Calculated properties

| Formula | Space group | Theory | Remark | Result |
|---|---|---|---|---|
| Ca2IrLa2 | #123 | PET-OMat-S (machine-learned potential) | without LO-TO splitting | top optical phonon 211 cm⁻¹ |
| Rb2SiH6 | Fm-3m | r2SCAN | doubtful: two programs disagree under PBEsol | hole mass (harmonic mean over directions) 1.461 m_e |